[HSE06 ΔSCF on r²SCAN+rVV10 geometries] dried amorphous SiO2, with strained, exposed Si and 1.4 free OH per nm², C atom (in C5HF6O2; bonded to 3 F and C; C-F 1.33 to 1.35 Å, C-C 1.55 Å) of reacted hexafluoroacetylacetone (enol) (split into C5HF6O2 (on Si) and H (on O)), coverage 0.69 per nm² (remark: its lab check passed, but had no case like this; one small patch, and a learned potential made the glass; the surface is metastable, as it has a lower form; other products may be lower): binding energy E_b of the carbon 1s level with respect to the vacuum level of the surface without adsorbates (calibrated to one measured line) = 298.30 eV